Calculated properties

| formula | space group | system | method | remark | result |
|---|---|---|---|---|---|
| Ta4N5 | I4/m, No. 87 | Zn_Ta | DFT (r2SCAN) | - | Bader charge on Zn 1.25 e; Zn magnetic moment 0 Bohr magnetons; defect relaxation volume 0.3 Å^3; closest Zn-N contact 2.12 Å |
| gas-phase dissociation BMe2(hfac)⁺ → BMe(hfac)⁺ + CH3 | - | hfac: hexafluoroacetylacetonato | ωB97M-V//ωB97X-D3(BJ) | not checked against measurements | reaction energy for dissociation at 0 K 0.19 eV |